Simulation summary

Calculations on TiHfSr2O6 (Pmm2, #25) ([100] axis strained by +2.25%, remaining dimensions unchanged) with MACE-MPA-0 (machine-learned potential) yield an energy relative to the unstrained cell of 5.953 meV/atom and a uniaxial stress, positive in tension of 6.098 GPa.

With GGA-PBE, we obtain for WNbSi4 (Amm2, #38) ((010) biaxial strain, ε = -1.2%) (remark: doubtful) an energy relative to the unstrained cell of 4.080 meV/atom.